First-principles data

ordered In₀.₂₅Al₀.₇₅P [#215], point defect Sc_Al, chemically ordered alloy | r2SCAN | shortest Sc–P bond length, q = 0 2.54 angstrom | scandium displacement from the lattice site in the 0 charge state 0.01 angstrom